Compound; System; Functional; e²qQ/h of ²⁷Al [MHz]; Spin density integrated over the atom's Voronoi cell [electrons]
corundum (Al2O3); substitutional iridium impurity at the aluminum site, charge +3, spin 3/2, about C3 symmetry, nucleus: Al with 6 O at 1.78 to 2.15 Å, 2.79 Å from the atom with the most spin; r2SCAN on HSE06 geometries; 12.3; 0.002
w-AlN; substitutional yttrium impurity at the aluminum site adjacent to a substitutional yttrium impurity at the aluminum site, charge -1, spin 1/2, about Cs symmetry, nucleus: Al with 4 N at 1.82 to 1.91 Å, 3.13 Å from the atom with the most spin, mean of 2 alike; DD-PBE0 on HSE06 geometries; 4.74; 0.007